DFT results

[r2SCAN] Ru₂IrRhCo₃ intermetallic (space group Pm, no. 6) (remark: doubtful: it includes the strain energy of another functional's geometry): ΔH_mix relative to Ru₂Rh₂Co₃ (R3m) and Ru₂Ir₂Co₃ (R3m) = -2.570 meV per atom